Simulation summary

We ran r2SCAN+rVV10 shifted to the HSE06 gap on C20H19NO4S (P1) and found that its refractive index at 589 nm in a direction 39° from the b axis is 1.64, its refractive index at 589 nm in a direction 57° from the b axis is 1.79 and its refractive index at 33° from [001] at a wavelength of 589 nm is 1.89.

When Na<sub>5</sub>NiO<sub>5</sub>C (Pmm2) is calculated with r2SCAN+U shifted to the HSE06 gap, the a-axis refractive index at 589 nm is 1.63, the n<sub>b</sub>(589 nm) is 1.72 and the index of refraction for c-polarized light (589 nm) is 1.77.

When MnBaLi<sub>3</sub>N<sub>3</sub> (R-3) is calculated with r2SCAN shifted to the HSE06 gap, the RI at 589 nm (polarization ⊥ c) is 2.86 and the index of refraction for c-polarized light (589 nm) is 2.48.

We ran r2SCAN+rVV10 shifted to the HSE06 gap on C4H14MnN8O6 (P-1) and found that its refractive index at 589 nm in a direction 15° from the b axis is 1.47, its refractive index at 27° from [001] at a wavelength of 589 nm is 1.83 and its refractive index at 589 nm in a direction 39° from the a axis is 2.24.

When RbNa2In3Br6 (C2/m) is calculated with r2SCAN+rVV10 shifted to the HSE06 gap, the refractive index at 589 nm in a direction 39° from the a axis is 2.08, the n<sub>b</sub>(589 nm) is 2.09 and the refractive index at 27° from [001] at a wavelength of 589 nm is 2.12.

We ran r2SCAN shifted to the HSE06 gap on MgPbSi<sub>2</sub>O<sub>6</sub> (C2/c) and found that its refractive index at 589 nm in a direction 23° from the a axis is 1.84, its n<sub>b</sub>(589 nm) is 1.86 and its refractive index at 38° from [001] at a wavelength of 589 nm is 1.90.

We ran r2SCAN+rVV10 shifted to the HSE06 gap on MgHgCd2Se4 (I-42m) and found that its RI at 589 nm (polarization ⊥ c) is 2.75 and its index of refraction for c-polarized light (589 nm) is 2.74.

We ran r2SCAN shifted to the HSE06 gap on ScPb<sub>2</sub>NaO<sub>6</sub> (R3) and found that its RI at 589 nm (polarization ⊥ c) is 2.64 and its index of refraction for c-polarized light (589 nm) is 2.53.

When La2OCl3 (C2/m) is calculated with r2SCAN+rVV10 shifted to the HSE06 gap, the refractive index at 589 nm in a direction 11° from the a axis is 1.33, the n<sub>b</sub>(589 nm) is 2.98 and the refractive index at 37° from [001] at a wavelength of 589 nm is 3.54.

When CsCrUO<sub>6</sub>(OH)·H<sub>2</sub>O (P2<sub>1</sub>/c) is calculated with r2SCAN shifted to the HSE06 gap, the refractive index at 21° from [001] at a wavelength of 589 nm is 1.88, the refractive index at 589 nm in a direction 43° from the a axis is 1.89 and the n<sub>b</sub>(589 nm) is 1.89.

When ZnCaBaF<sub>6</sub> (Imma) is calculated with r2SCAN shifted to the HSE06 gap, the a-axis refractive index at 589 nm is 1.49, the n<sub>b</sub>(589 nm) is 1.52 and the index of refraction for c-polarized light (589 nm) is 1.50.

When MnPbLiO<sub>4</sub> (Imma) is calculated with r2SCAN+U shifted to the HSE06 gap, the a-axis refractive index at 589 nm is 2.27, the n<sub>b</sub>(589 nm) is 2.23 and the index of refraction for c-polarized light (589 nm) is 2.07.

When Pb<sub>2</sub>CaS<sub>3</sub> (Immm) is calculated with r2SCAN shifted to the HSE06 gap with spin–orbit coupling, the a-axis refractive index at 589 nm is 3.59, the n<sub>b</sub>(589 nm) is 3.99 and the index of refraction for c-polarized light (589 nm) is 3.64.

We ran r2SCAN+rVV10 shifted to the HSE06 gap on TiCe<sub>2</sub>Na<sub>3</sub>Se<sub>6</sub> (C2/m) and found that its refractive index at 589 nm normal to the ab plane is 2.33, its a-axis refractive index at 589 nm is 2.60 and its n<sub>b</sub>(589 nm) is 2.66.

We ran r2SCAN shifted to the HSE06 gap on Ta<sub>2</sub>GaF<sub>11</sub> (Ibam) and found that its a-axis refractive index at 589 nm is 1.55, its n<sub>b</sub>(589 nm) is 1.61 and its index of refraction for c-polarized light (589 nm) is 1.61.

We ran r2SCAN+rVV10 shifted to the HSE06 gap on PuRbCsBr<sub>6</sub> (P-31c) and found that its RI at 589 nm (polarization ⊥ c) is 1.83 and its index of refraction for c-polarized light (589 nm) is 1.81.